Relaxed structures from a DFT study of Pt on Al's site in Al7BN8 (Cm)

They can include metastable forms and reference structures, such as a clean host or a free molecule. Learned potentials proposed many of the starting structures, and made any amorphous part.

A periodic cell (Al41B6N48Pt, charge -3), relaxed in r2SCAN with forces of up to 0.15 eV/Å left:
96
Lattice="9.7657 0 0.0055 4.8829 -9.1373 0.0027 -0.0177 0 -10.5579" pbc="T T T"
Al 4.975 -6.081 -10.538
N 12.88 -6.103 -10.539
Al 9.858 -3.061 -10.534
N 7.998 -3.041 -10.542
N 2.703 -0.003 -10.416
Al 12.224 -7.621 -9.667
Al 2.46 -4.623 -9.666
Al 7.343 -4.521 -9.663
Al 7.342 -1.522 -9.671
N 5.441 -7.588 -9.599
Al 7.325 -7.601 -9.599
N 10.349 -4.595 -9.643
N 5.466 -4.546 -9.646
N 10.324 -1.553 -9.596
Al 2.443 -1.542 -9.602
N 10.418 -7.48 -9.529
N 5.536 -1.66 -9.533
Al 9.827 -7.639 -7.853
Al 4.94 -4.562 -7.874
Al 9.823 -4.579 -7.87
Al 4.945 -1.503 -7.856
N 7.899 -7.732 -7.76
Al 4.917 -7.593 -7.846
N 12.785 -7.499 -7.766
N 3.018 -4.702 -7.811
N 7.901 -4.442 -7.808
N 7.902 -1.645 -7.77
Al 9.799 -1.549 -7.843
N 3.017 -1.412 -7.763
N 5.519 -6.075 -6.991
Al 7.362 -6.078 -6.983
N 10.569 -6.085 -6.975
B 12.189 -6.114 -6.984
Al 2.479 -3.066 -6.986
N 5.687 -3.055 -6.978
N 10.402 -3.066 -6.987
B 7.307 -3.03 -6.987
N 0.796 -0.001 -7.018
B 2.438 -0.003 -6.991
N 5.517 -0.002 -6.951
Al 7.353 -0.004 -6.959
N 12.724 -6.104 -5.382
N 7.842 -3.041 -5.386
N 2.973 -0.003 -5.389
Al 4.855 -6.092 -5.278
N 8.003 -6.065 -5.268
N 3.121 -3.078 -5.271
Al 9.738 -3.05 -5.274
Al 0.103 -0.002 -5.259
Al 9.876 -6.092 -5.231
Al 4.994 -3.05 -5.234
Al 4.874 -0.003 -5.234
N 7.988 -0.003 -5.225
N 5.507 -7.587 -4.407
Al 7.376 -7.565 -4.384
N 5.484 -4.606 -4.35
Al 7.364 -4.595 -4.353
Al 2.481 -4.549 -4.356
Al 2.493 -1.577 -4.387
N 10.39 -1.554 -4.404
Al 12.229 -7.654 -4.308
N 10.337 -7.624 -4.325
N 10.367 -4.535 -4.347
N 5.456 -1.518 -4.327
Al 7.348 -1.491 -4.311
Al 5.049 -7.61 -2.601
N 7.836 -7.404 -2.574
Al 9.83 -4.596 -2.565
Al 4.948 -4.545 -2.568
N 2.953 -1.74 -2.578
N 8.065 -1.472 -2.553
Al 9.931 -1.533 -2.598
Al 9.807 -7.674 -2.456
N 12.947 -7.676 -2.548
N 7.922 -4.679 -2.526
N 3.04 -4.466 -2.529
Al 4.925 -1.468 -2.459
N 6.083 0 -2.043
N 0.703 -0.002 -1.77
N 5.706 -6.065 -1.729
B 7.321 -6.091 -1.746
N 10.442 -6.088 -1.719
Al 12.282 -6.116 -1.709
B 2.438 -3.051 -1.748
N 5.559 -3.054 -1.721
N 10.59 -3.074 -1.725
Al 7.399 -3.028 -1.712
Al 2.587 -0.003 -1.689
B 7.509 0.001 -1.744
Pt 4.721 -0.002 -0.504
N 7.856 -6.079 -0.112
N 2.974 -3.065 -0.115
N 7.984 -0.003 -0.135
Al 9.764 -6.161 0.004
Al 4.881 -2.98 0.002
Al 0.135 -0.002 -0.004

A periodic cell (Al41B6N48Pt, charge -2, atomic moments summing to 0.7 μB), relaxed in r2SCAN with forces of up to 0.34 eV/Å left:
96
Lattice="9.7657 0 0.0055 4.8829 -9.1373 0.0027 -0.0177 0 -10.5579" pbc="T T T"
Al 0.083 -0.01 -10.555
Al 4.968 -6.085 -10.541
N 12.871 -6.1 -10.544
N 8.002 -3.051 -10.544
Al 9.862 -3.067 -10.535
Al 4.871 -3.016 -10.539
N 2.681 0 -10.405
Al 12.248 -7.628 -9.683
Al 2.463 -4.622 -9.66
Al 7.343 -4.524 -9.658
Al 7.342 -1.538 -9.67
N 5.413 -7.595 -9.602
Al 7.289 -7.595 -9.594
N 10.402 -7.519 -9.579
N 5.468 -4.561 -9.639
N 10.351 -4.612 -9.645
N 10.317 -1.556 -9.598
Al 2.431 -1.544 -9.586
N 5.531 -1.676 -9.537
Al 9.812 -7.652 -7.861
Al 4.938 -4.573 -7.866
Al 9.82 -4.575 -7.869
Al 4.946 -1.518 -7.855
N 7.894 -7.733 -7.772
Al 4.909 -7.598 -7.842
N 12.772 -7.498 -7.784
N 3.015 -4.7 -7.806
N 7.901 -4.446 -7.808
N 7.901 -1.652 -7.776
Al 9.798 -1.552 -7.841
N 3.019 -1.414 -7.761
N 5.519 -6.085 -6.989
Al 7.362 -6.081 -6.978
N 10.568 -6.099 -7.002
B 12.191 -6.111 -6.997
Al 2.483 -3.062 -6.97
N 5.693 -3.064 -6.982
N 10.407 -3.067 -6.987
B 7.314 -3.04 -6.994
N 0.798 -0.004 -7.017
B 2.436 -0.009 -6.995
N 5.52 -0.006 -6.967
Al 7.356 -0.007 -6.971
N 12.728 -6.097 -5.39
N 7.859 -3.049 -5.392
N 2.979 0.001 -5.392
Al 4.86 -6.091 -5.276
N 8.013 -6.072 -5.266
Al 9.756 -3.051 -5.272
Al 0.119 -0.002 -5.257
Al 9.762 -9.135 -5.247
Al 9.887 -6.098 -5.241
N 3.132 -3.06 -5.25
Al 5.006 -3.055 -5.242
N 8.004 0 -5.241
N 5.506 -7.585 -4.394
Al 7.377 -7.567 -4.385
Al 7.374 -4.599 -4.357
Al 2.489 -4.543 -4.356
N 10.377 -4.541 -4.351
Al 2.512 -1.555 -4.367
N 10.404 -1.554 -4.38
N 5.489 -1.513 -4.351
N 10.349 -7.631 -4.323
Al 12.239 -7.649 -4.333
N 5.492 -4.604 -4.346
Al 7.377 -1.499 -4.349
N 12.908 -7.689 -2.551
Al 5.016 -7.609 -2.599
N 7.853 -7.423 -2.568
Al 9.839 -4.583 -2.572
Al 4.954 -4.545 -2.567
N 8.03 -1.457 -2.558
Al 9.904 -1.523 -2.59
Al 9.81 -7.655 -2.466
N 7.925 -4.683 -2.524
N 3.046 -4.441 -2.521
N 3.03 -1.659 -2.526
Al 4.984 -1.504 -2.532
N 6.019 -0.007 -1.992
N 5.562 -9.133 -1.757
B 7.487 -0.014 -1.758
Al 7.42 -9.092 -1.67
N 5.704 -6.07 -1.732
B 7.321 -6.087 -1.731
N 10.442 -6.078 -1.727
Al 12.279 -6.103 -1.714
N 10.607 -3.054 -1.729
B 2.46 -3.042 -1.709
N 5.56 -3.047 -1.711
Al 7.402 -3.037 -1.709
Pt 9.6 -9.051 -0.4
N 7.843 -6.082 -0.114
N 2.98 -3.057 -0.111
N 7.958 -0.015 -0.146
Al 9.745 -6.149 -0.019

A periodic cell (Al41B6N48Pt, atomic moments summing to 0.8 μB), relaxed in r2SCAN with forces of up to 0.20 eV/Å left:
96
Lattice="9.7657 0 0.0055 4.8829 -9.1373 0.0027 -0.0177 0 -10.5579" pbc="T T T"
Al 5.018 -6.117 -10.527
N 12.902 -6.112 -10.523
N 8.019 -3.026 -10.526
Al 9.9 -3.02 -10.523
N 3.222 0 -10.546
Al 9.664 0.001 -10.499
N 7.751 0 -10.291
Al 2.493 -4.598 -9.654
Al 7.376 -4.541 -9.652
N 5.519 -7.654 -9.623
Al 7.423 -7.653 -9.633
N 5.498 -4.572 -9.641
N 10.381 -4.564 -9.639
Al 2.54 -1.485 -9.635
N 10.4 -1.482 -9.62
Al 12.24 -7.512 -9.495
N 10.375 -7.398 -9.464
N 5.493 -1.737 -9.469
Al 7.357 -1.625 -9.498
Al 4.961 -4.579 -7.862
Al 9.845 -4.557 -7.859
N 7.902 -7.748 -7.766
Al 4.974 -7.598 -7.84
Al 9.805 -7.613 -7.77
N 3.043 -4.683 -7.807
N 7.927 -4.457 -7.805
Al 4.924 -1.523 -7.775
Al 9.856 -1.539 -7.837
N 3.021 -1.39 -7.769
N 12.825 -7.441 -7.707
N 7.942 -1.7 -7.71
N 5.701 -9.136 -6.999
N 10.433 -9.136 -6.975
N 5.547 -6.083 -6.983
Al 7.38 -6.084 -6.975
N 10.594 -6.059 -6.981
B 12.235 -6.074 -6.965
Al 2.497 -3.054 -6.977
N 5.711 -3.076 -6.984
B 7.353 -3.065 -6.968
N 10.43 -3.053 -6.98
B 2.444 -0.001 -6.989
Al 7.391 -0.001 -6.991
N 12.761 -6.056 -5.384
N 7.879 -3.083 -5.387
N 2.984 -0.001 -5.39
Al 4.889 -6.092 -5.271
Al 9.879 -6.048 -5.259
Al 4.997 -3.089 -5.261
Al 9.772 -3.046 -5.267
Al 0.119 0 -5.259
Al 4.883 0 -5.269
N 8.009 -0.001 -5.26
N 8.009 -6.083 -5.246
N 3.127 -3.055 -5.248
N 5.506 -7.596 -4.361
Al 7.38 -7.586 -4.377
N 10.371 -7.597 -4.41
Al 12.246 -7.611 -4.446
Al 2.496 -1.553 -4.38
N 5.488 -1.54 -4.413
Al 7.363 -1.529 -4.449
N 10.388 -1.54 -4.359
N 5.497 -4.608 -4.333
Al 7.374 -4.607 -4.344
Al 2.492 -4.532 -4.347
N 10.38 -4.529 -4.33
N 12.831 -7.761 -2.603
Al 4.993 -7.633 -2.585
Al 9.808 -7.559 -2.636
Al 4.958 -4.566 -2.562
Al 9.841 -4.571 -2.559
Al 4.924 -1.58 -2.639
Al 9.876 -1.504 -2.583
N 7.949 -1.38 -2.606
N 7.91 -7.49 -2.528
N 7.923 -4.681 -2.502
N 3.041 -4.459 -2.505
N 3.026 -1.65 -2.531
B 7.289 -0.003 -2.293
N 5.816 -0.001 -2.18
N 5.709 -6.097 -1.732
B 7.338 -6.083 -1.705
N 10.433 -6.099 -1.715
Al 12.272 -6.126 -1.689
B 2.455 -3.056 -1.707
N 5.549 -3.038 -1.717
Al 7.387 -3.015 -1.691
N 10.591 -3.038 -1.73
N 0.644 0 -1.667
Al 2.515 -0.001 -1.689
Pt 10.275 -9.134 -0.116
N 7.873 -6.09 -0.129
N 2.99 -3.049 -0.132
Al 9.764 -6.067 0.005
Al 4.88 -3.069 0.003

A periodic cell (Al41B6N48Pt, charge +2, atomic moments summing to 0.8 μB), relaxed in r2SCAN with forces of up to 0.45 eV/Å left:
96
Lattice="9.7657 0 0.0055 4.8829 -9.1373 0.0027 -0.0177 0 -10.5579" pbc="T T T"
Al 5.027 -6.1 -10.533
N 12.91 -6.101 -10.525
N 8.025 -3.04 -10.527
Al 9.908 -3.038 -10.529
N 3.265 -0.003 -10.549
Al 9.688 0 -10.514
N 7.73 -0.003 -10.333
N 5.506 -7.651 -9.626
Al 7.403 -7.647 -9.634
Al 2.492 -4.6 -9.645
N 10.377 -4.603 -9.636
N 5.494 -4.536 -9.637
Al 7.375 -4.542 -9.641
Al 2.517 -1.493 -9.636
N 10.385 -1.488 -9.622
N 10.401 -7.485 -9.524
Al 12.319 -7.502 -9.494
N 5.519 -1.65 -9.527
Al 7.438 -1.638 -9.494
Al 4.955 -4.579 -7.854
Al 9.839 -4.56 -7.852
N 7.905 -7.744 -7.785
Al 4.989 -7.598 -7.828
Al 9.79 -7.625 -7.764
N 3.043 -4.695 -7.807
N 7.927 -4.446 -7.804
Al 4.909 -1.514 -7.765
Al 9.87 -1.54 -7.824
N 3.024 -1.397 -7.788
N 12.836 -7.45 -7.71
N 7.951 -1.692 -7.711
N 5.553 -6.076 -6.986
Al 7.382 -6.076 -6.976
N 10.597 -6.087 -7.011
B 12.245 -6.081 -6.97
Al 2.5 -3.064 -6.977
N 5.714 -3.051 -7.013
B 7.363 -3.061 -6.971
N 10.436 -3.062 -6.983
N 0.83 0 -7.004
B 2.444 -0.002 -6.99
N 5.555 0 -6.988
Al 7.399 -0.002 -6.981
N 12.755 -6.061 -5.39
N 7.873 -3.08 -5.391
N 2.987 -0.001 -5.403
Al 4.888 -6.085 -5.274
N 8.022 -6.093 -5.252
Al 9.891 -6.063 -5.263
Al 5.009 -3.074 -5.265
Al 9.771 -3.053 -5.272
N 3.141 -3.046 -5.254
Al 0.125 0 -5.26
Al 4.881 -0.001 -5.274
N 8.017 -0.001 -5.258
N 5.497 -7.592 -4.362
Al 7.367 -7.587 -4.391
N 10.386 -7.622 -4.389
Al 12.265 -7.616 -4.441
Al 7.38 -4.614 -4.354
Al 2.498 -4.527 -4.357
Al 2.484 -1.553 -4.393
N 5.504 -1.515 -4.39
Al 7.382 -1.523 -4.443
N 10.38 -1.545 -4.36
N 5.502 -4.597 -4.343
N 10.386 -4.541 -4.341
Al 9.776 -7.531 -2.657
Al 4.894 -1.605 -2.658
N 12.823 -7.772 -2.581
Al 4.999 -7.629 -2.586
Al 4.961 -4.563 -2.575
Al 9.843 -4.573 -2.574
Al 9.883 -1.508 -2.584
N 7.942 -1.368 -2.583
N 7.901 -7.492 -2.531
N 7.924 -4.686 -2.504
N 3.042 -4.454 -2.507
N 3.018 -1.649 -2.534
B 7.338 -0.002 -2.228
N 10.692 -9.135 -2.022
N 5.707 -6.088 -1.736
B 7.329 -6.075 -1.717
N 10.43 -6.113 -1.713
Al 12.274 -6.112 -1.69
B 2.447 -3.064 -1.719
N 5.547 -3.022 -1.713
Al 7.391 -3.028 -1.693
N 10.589 -3.047 -1.732
N 0.653 0 -1.67
Al 2.515 -0.002 -1.704
Pt 10.319 -9.125 -0.063
N 7.86 -6.095 -0.125
N 2.976 -3.045 -0.127
Al 9.734 -6.05 -0.02
Al 4.85 -3.088 -0.019

A periodic cell (Al41B6N48Pt, charge +3, atomic moments summing to 1.6 μB), relaxed in r2SCAN with forces of up to 0.17 eV/Å left:
96
Lattice="9.7657 0 0.0055 4.8829 -9.1373 0.0027 -0.0177 0 -10.5579" pbc="T T T"
Al 4.893 -9.116 -10.549
N 7.988 -9.115 -10.521
N 12.917 -6.091 -10.528
N 8.02 -3.02 -10.511
Al 9.905 -3.014 -10.54
Al 5.024 0.001 -10.549
Al 7.353 -4.548 -9.768
Al 2.557 -4.565 -9.651
N 10.469 -4.551 -9.691
N 5.621 -7.576 -9.614
Al 12.233 -7.55 -9.629
N 10.231 -7.54 -9.615
N 5.498 -4.512 -9.635
Al 2.431 -1.49 -9.605
N 5.477 -1.518 -9.616
Al 7.357 -1.535 -9.624
N 10.33 -1.469 -9.604
Pt 7.705 -7.387 -9.505
N 8.123 -5.35 -8.321
Al 9.883 -4.716 -7.956
Al 4.901 -1.495 -7.856
Al 4.969 -7.614 -7.82
Al 9.893 -7.61 -7.768
N 12.823 -7.496 -7.816
N 3.074 -4.703 -7.789
Al 4.992 -4.574 -7.839
Al 9.798 -1.576 -7.834
N 2.991 -1.458 -7.772
N 7.862 -1.642 -7.727
N 7.936 -7.972 -7.575
N 5.552 -6.099 -6.973
N 10.665 -6.114 -6.986
B 12.258 -6.071 -6.958
Al 2.442 -3.113 -6.976
N 10.334 -3.147 -7.044
N 5.725 -2.99 -6.974
N 0.796 -0.05 -6.998
N 5.537 -0.013 -6.974
Al 12.264 -9.077 -6.947
Al 7.365 -6.226 -6.937
B 2.418 -0.156 -6.93
B 7.174 -2.614 -6.75
N 12.757 -6.082 -5.383
N 7.824 -2.972 -5.413
N 2.965 -0.038 -5.377
Al 4.874 -6.082 -5.255
N 8.03 -6.069 -5.263
N 3.097 -3.038 -5.256
Al 9.747 -3.045 -5.296
Al 4.99 -9.132 -5.232
N 12.886 -9.113 -5.231
Al 9.912 -6.075 -5.248
Al 4.958 -3.032 -5.215
Al 4.87 -0.005 -5.248
N 5.498 -7.583 -4.359
Al 7.373 -7.584 -4.381
N 10.371 -7.632 -4.362
Al 12.249 -7.622 -4.351
N 5.487 -4.576 -4.357
Al 7.352 -4.575 -4.402
Al 2.488 -4.531 -4.357
N 10.373 -4.522 -4.371
N 10.354 -1.553 -4.357
Al 2.465 -1.572 -4.333
N 5.485 -1.492 -4.331
Al 7.359 -1.429 -4.298
Al 4.939 -7.616 -2.591
Al 9.845 -7.587 -2.593
N 7.922 -7.479 -2.563
N 7.925 -4.652 -2.573
Al 4.953 -4.518 -2.581
Al 9.85 -4.542 -2.602
Al 4.949 -1.514 -2.559
Al 9.834 -1.492 -2.569
N 12.795 -7.727 -2.507
N 3.041 -4.411 -2.51
N 3.033 -1.622 -2.493
N 7.922 -1.356 -2.485
B 7.335 -6.095 -1.878
N 5.71 -6.077 -1.77
N 10.444 -6.069 -1.751
N 5.53 -9.11 -1.708
Al 7.353 -9.098 -1.727
N 10.59 -9.109 -1.725
B 12.226 -9.104 -1.715
Al 12.29 -6.069 -1.708
B 2.454 -3.015 -1.71
N 5.554 -3.023 -1.704
Al 7.39 -3.014 -1.699
N 10.592 -3.017 -1.736
N 7.901 -5.972 -0.413
N 12.747 -9.093 -0.069
N 2.999 -2.989 -0.118
Al 5.037 -6.043 -0.002
Al 9.837 -5.989 -0.048
Al 4.888 -3.006 0.001

A periodic cell (Al41B6N48Pt, charge -1), relaxed in r2SCAN with forces of up to 0.25 eV/Å left:
96
Lattice="9.7657 0 0.0055 4.8829 -9.1373 0.0027 -0.0177 0 -10.5579" pbc="T T T"
N 8.022 -3.063 -10.549
Al 12.224 -7.596 -9.653
Al 2.495 -4.628 -9.67
N 5.484 -4.55 -9.662
Al 7.376 -4.612 -9.659
N 10.376 -4.614 -9.659
Al 7.403 -1.573 -9.661
Al 2.507 -1.5 -9.666
N 5.523 -7.588 -9.628
N 10.245 -7.585 -9.638
N 5.529 -1.56 -9.649
N 10.386 -1.51 -9.645
Pt 7.607 -7.306 -9.453
Al 4.985 -7.637 -7.853
Al 4.965 -4.612 -7.883
Al 9.827 -4.583 -7.879
Al 4.965 -1.556 -7.88
Al 9.849 -1.565 -7.869
Al 9.834 -7.691 -7.796
N 12.802 -7.529 -7.824
N 3.038 -4.748 -7.822
N 7.923 -4.404 -7.794
N 7.94 -1.666 -7.821
N 3.054 -1.478 -7.813
N 7.961 -7.933 -7.496
Al 7.391 -6.145 -7.089
N 5.542 -6.116 -7.009
N 10.591 -6.123 -7.037
B 12.227 -6.118 -7.019
Al 2.512 -3.099 -7.006
N 5.713 -3.075 -7.036
B 7.363 -3.07 -7.027
N 10.44 -3.081 -7.014
N 0.823 -0.054 -7.011
N 5.577 -0.065 -6.991
Al 7.41 -0.043 -6.995
B 2.479 -0.086 -6.928
N 12.759 -6.13 -5.422
N 7.876 -3.05 -5.428
Al 4.895 -6.121 -5.301
N 8.019 -6.108 -5.311
Al 9.886 -6.117 -5.283
N 3.145 -3.092 -5.28
Al 5.019 -3.069 -5.285
Al 9.77 -3.076 -5.303
N 2.991 -0.096 -5.342
Al 4.888 -0.053 -5.279
Al 0.137 -0.041 -5.266
N 8.031 -0.029 -5.266
N 10.389 -7.669 -4.392
Al 12.268 -7.676 -4.391
N 5.51 -7.621 -4.391
Al 7.394 -7.615 -4.422
Al 2.513 -4.579 -4.396
N 5.502 -4.615 -4.396
Al 7.381 -4.61 -4.448
N 10.404 -4.572 -4.396
Al 2.494 -1.625 -4.36
N 10.379 -1.591 -4.361
N 5.518 -1.537 -4.361
Al 7.396 -1.519 -4.374
N 12.826 -7.763 -2.552
Al 4.977 -7.641 -2.613
Al 9.848 -7.623 -2.614
N 7.939 -7.508 -2.598
N 7.936 -4.66 -2.642
Al 4.967 -4.563 -2.62
Al 9.851 -4.59 -2.629
N 3.057 -4.474 -2.554
N 3.044 -1.704 -2.552
Al 4.961 -1.556 -2.587
Al 9.853 -1.53 -2.581
N 7.94 -1.407 -2.527
N 5.701 -6.095 -1.803
N 10.464 -6.107 -1.774
B 7.358 -6.05 -1.846
N 10.601 -3.07 -1.752
N 5.743 -0.01 -1.762
B 7.365 -0.012 -1.754
Al 12.3 -6.118 -1.735
B 2.475 -3.064 -1.734
N 5.559 -3.065 -1.732
Al 7.402 -3.069 -1.721
N 0.677 -0.009 -1.744
Al 2.522 -0.009 -1.738
N 7.903 -5.901 -0.433
N 12.783 -9.128 -0.115
Al 9.759 -6.058 -0.088
N 2.996 -3.098 -0.14
N 3.205 -0.172 -0.102
Al 4.962 -9.129 -0.006
Al 5.049 -6.085 -0.025
N 12.911 -6.128 0.005
Al 4.897 -3.051 -0.014
Al 9.91 -3.055 0.007
Al 4.999 -0.048 -0.019

A periodic cell (Al104B15N120Pt, charge +1), relaxed in r2SCAN with forces of up to 0.12 eV/Å left:
240
Lattice="9.7746 -9.1373 5.2844 -9.7746 -9.1373 -5.2844 4.8652 -9.1373 -10.5552" pbc="T T T"
Al 0.06 -22.883 -13.141
N -1.858 -19.757 -13.058
Al 0.054 -19.836 -13.128
Al -4.787 -16.771 -13.121
Al 0.074 -16.834 -13.045
N -1.815 -17.138 -12.794
N 0.817 -21.358 -12.295
N 0.854 -15.299 -12.277
N -4.225 -15.247 -12.254
B -2.428 -18.401 -12.202
N 0.675 -18.351 -12.248
Al -2.405 -15.437 -12.228
N 2.978 -21.343 -10.688
N 2.974 -15.251 -10.677
N -1.953 -12.128 -10.704
N -1.918 -18.352 -10.595
Al -0.023 -12.203 -10.596
N 3.096 -12.198 -10.565
N 3.164 -24.393 -10.54
Al 0.127 -21.352 -10.536
Al -0.019 -18.326 -10.536
N 3.134 -18.298 -10.534
Al 0.121 -15.252 -10.537
Al -4.906 -15.246 -10.549
N -1.76 -15.232 -10.528
N 5.506 -22.814 -9.652
Al 2.485 -19.792 -9.654
Al 2.479 -16.808 -9.655
Al -2.424 -13.747 -9.656
N 0.58 -13.688 -9.659
Al 2.472 -13.687 -9.662
N 0.597 -10.706 -9.669
Al 2.491 -10.7 -9.666
N 5.605 -25.863 -9.615
Al 2.515 -22.897 -9.647
N 0.615 -19.812 -9.628
N 5.482 -19.835 -9.639
Al -2.395 -16.752 -9.628
N 0.596 -16.806 -9.644
N -4.278 -16.744 -9.641
N 5.49 -16.737 -9.641
N -4.294 -13.735 -9.642
N 5.48 -13.733 -9.648
N 5.471 -10.639 -9.629
N 8.092 -23.604 -8.297
Al 5.008 -22.873 -7.862
Al 0.066 -19.834 -7.858
Al 4.915 -19.761 -7.881
Al 0.06 -16.758 -7.865
Al 4.936 -16.765 -7.87
Al 9.846 -16.76 -7.86
Al -4.829 -13.7 -7.856
Al 0.054 -13.725 -7.875
Al 4.937 -13.711 -7.872
Al -4.837 -10.672 -7.854
Al 0.074 -10.659 -7.876
Al 4.932 -10.699 -7.852
N 3.079 -22.972 -7.798
Al 9.831 -19.852 -7.849
N 3.026 -19.689 -7.807
N 3.022 -16.895 -7.815
N -1.857 -16.637 -7.795
N 7.926 -16.629 -7.811
N 7.917 -13.864 -7.802
N -1.864 -13.828 -7.82
N 3.019 -13.592 -7.826
N -6.746 -10.772 -7.793
N 3.016 -10.8 -7.82
N -1.85 -10.533 -7.789
N 3.062 -7.509 -7.814
N 7.874 -19.923 -7.736
N 10.334 -21.44 -7.06
N 0.664 -21.34 -6.994
Al 2.498 -21.336 -6.985
N 5.728 -21.269 -6.981
N 0.809 -18.293 -7.025
B 2.436 -18.289 -7.009
N 5.531 -18.276 -7.001
N 10.579 -18.31 -7.009
Al 7.365 -18.208 -6.966
N 10.434 -15.254 -6.991
N -4.075 -15.237 -7.026
B -2.447 -15.241 -7.006
N 0.643 -15.238 -7.019
Al 2.483 -15.239 -7.014
N 5.702 -15.243 -7.031
B 7.335 -15.233 -7.009
B -7.331 -12.177 -6.996
N -4.24 -12.183 -7
Al -2.399 -12.189 -6.986
N 0.806 -12.193 -7.038
B 2.438 -12.187 -7.022
N 5.529 -12.211 -7.002
Al 7.37 -12.239 -6.968
Al 2.499 -9.152 -6.989
N 5.687 -9.192 -6.993
N -4.075 -9.131 -7.027
B -2.442 -9.132 -7
N 0.653 -9.148 -7.001
B 7.182 -20.899 -6.764
N 2.967 -18.292 -5.422
N 12.776 -18.273 -5.394
N -1.92 -15.234 -5.415
N 7.871 -15.244 -5.407
N -6.8 -12.168 -5.401
N 2.967 -12.181 -5.439
N -1.944 -9.13 -5.394
N 2.976 -6.1 -5.397
Al 0.11 -18.29 -5.27
Al 4.86 -18.277 -5.286
Al 9.889 -18.283 -5.256
Al -0.021 -15.236 -5.303
N 3.127 -15.237 -5.296
Al 5.004 -15.237 -5.28
Al 9.77 -15.243 -5.278
Al -4.902 -12.191 -5.281
N -1.763 -12.188 -5.266
Al 0.114 -12.186 -5.281
Al 4.867 -12.2 -5.292
Al -4.768 -9.164 -5.277
Al -9.713 -9.125 -5.279
N -6.66 -9.141 -5.265
Al -0.021 -9.142 -5.286
N 3.128 -9.146 -5.26
Al 0.131 -6.109 -5.267
N 3.115 -21.323 -5.248
Al 4.971 -21.323 -5.218
N 8.01 -18.269 -5.25
N 8.024 -12.217 -5.248
Al 5.004 -9.164 -5.245
N 0.601 -19.827 -4.355
Al 2.476 -19.826 -4.361
Al -2.399 -16.793 -4.383
N 5.5 -16.787 -4.386
Al 7.376 -16.774 -4.366
N 0.595 -16.736 -4.391
Al 2.474 -16.73 -4.422
N 10.389 -16.742 -4.358
Al 12.266 -16.733 -4.366
N 10.407 -13.759 -4.354
N -4.278 -13.689 -4.367
Al -2.397 -13.683 -4.377
N 0.599 -13.735 -4.396
Al 2.478 -13.731 -4.436
N 5.507 -13.695 -4.39
Al 7.382 -13.699 -4.369
N -4.281 -10.691 -4.359
Al -2.398 -10.707 -4.366
N 5.482 -10.717 -4.354
N 0.601 -10.642 -4.375
Al 2.485 -10.638 -4.383
N 0.609 -7.653 -4.367
Al 2.489 -7.661 -4.369
Al -2.417 -7.579 -4.361
N 0.598 -4.557 -4.362
Al 2.479 -4.546 -4.363
N 5.484 -19.769 -4.349
Al 7.36 -19.717 -4.311
Al 7.365 -10.751 -4.33
Al -7.295 -10.623 -4.331
N -4.419 -7.572 -4.349
Pt -6.915 -7.365 -4.207
Al -4.773 -4.753 -2.7
Al 0.057 -16.771 -2.613
Al 9.85 -16.774 -2.581
Al 4.948 -16.747 -2.621
N 3.034 -16.641 -2.607
N 3.045 -13.789 -2.633
Al 0.072 -13.698 -2.615
Al 4.961 -13.716 -2.626
Al 9.855 -13.708 -2.582
Al 0.08 -10.688 -2.594
Al 4.95 -10.66 -2.582
Al 0.073 -7.62 -2.592
Al 4.953 -7.639 -2.579
Al 0.07 -4.591 -2.579
N -1.856 -16.9 -2.539
N 7.932 -16.89 -2.526
N -1.842 -13.599 -2.535
N 7.94 -13.594 -2.525
N -1.834 -10.816 -2.533
N 7.925 -10.811 -2.504
N 3.034 -10.533 -2.532
N 3.035 -7.747 -2.523
N -1.854 -7.525 -2.534
N -1.845 -4.728 -2.535
N 3.031 -4.443 -2.521
B 2.466 -15.224 -1.871
N 0.811 -15.236 -1.803
N 5.573 -15.241 -1.787
N 5.712 -12.195 -1.752
N 0.648 -18.27 -1.73
Al 2.48 -18.236 -1.722
Al -2.364 -15.248 -1.711
Al 7.403 -15.238 -1.725
N 10.611 -15.242 -1.739
B 12.246 -15.237 -1.714
B -2.423 -12.212 -1.731
N 0.672 -12.198 -1.73
Al 2.513 -12.185 -1.736
B 7.348 -12.192 -1.719
Al -2.361 -9.184 -1.701
N 0.822 -9.15 -1.746
N 5.539 -9.151 -1.716
Al 7.38 -9.156 -1.703
B 2.451 -9.148 -1.729
B -2.413 -6.133 -1.711
N 0.655 -6.108 -1.723
Al 2.496 -6.098 -1.708
Al -2.425 -3.097 -1.733
N 0.817 -3.05 -1.74
N 3.031 -15.105 -0.47
Al 4.905 -15.172 -0.098
N 7.88 -12.182 -0.125
N 2.977 -9.151 -0.115
N 8.019 -15.258 0.011
Al 0.179 -15.223 -0.021
Al 0.003 -12.189 -0.02
N 3.151 -12.183 0.019
Al 5.036 -12.191 0.004
Al 9.773 -12.187 0.003
N 8.009 -9.152 0.023
Al 0.141 -9.144 0.012
Al 4.876 -9.147 -0.002
Al 0.004 -6.101 -0.002
N 3.135 -6.092 0.016
Al 5.012 -6.099 0.018
Al 0.118 -3.048 0.012
Al 2.498 -13.748 0.738
N 5.58 -13.737 0.842
Al 7.43 -13.741 0.888
Al 2.486 -10.708 0.907
N 5.48 -10.646 0.928
Al 7.374 -10.639 0.913
N 5.496 -7.65 0.914
Al 2.503 -7.585 0.903
Al 2.496 -4.601 0.909
Al 9.83 -10.658 2.708
N 7.905 -10.565 2.762
B 7.354 -9.154 3.555
